Compound; System; Method; Remark; Peak pull-back force F_max(Cu) [eV/Å]; Displacement of Cu along the outward surface normal at the maximum restoring force [Å]; off-normal flight angle at the point of Cu escape [degrees]; in-plane E_k of the Cu recoil as it escapes the surface [eV]; E_kin of the slab at the instant the ejected Cu clears the surface [eV]; max atomic displacement (slab atoms, at the time of Cu escape) [Å]
(111) surface of copper, initially bare, with 4.6 fluorine atoms added per square nanometer; recoil ejection of Cu from the surface, outward normal kick of 5.57 eV, Cu site with 9 Cu-Cu and 1 Cu-F bonds to the surface, 1.45 Å down from the uppermost atom, 0.66 nm² surface cell at 0 K, one trajectory; r²SCAN molecular dynamics; may be off, as the trajectory didn't conserve energy well; 1.97; 0.75; 24; 0.10; 0.56; 0.26